Simulation summary

| compound | space group | system | method | result |
|---|---|---|---|---|
| LaYAu2Bi4 | #99 | +2% [100] uniaxial strain, lateral dimensions fixed | PBEsol | ⟨dNN⟩ 3.114 Å; minimum first-shell distance around Bi 2.944 Å; d_max from Bi to its first coordination shell 3.918 Å |
| CoNiCu2 | P3m1 | -2.4% biaxial strain in the (0001) plane, other dimensions held | PBEsol | ⟨dNN⟩ 2.412 Å; minimum first-shell distance around Cu 2.421 Å; d_max from Cu to its first coordination shell 2.522 Å |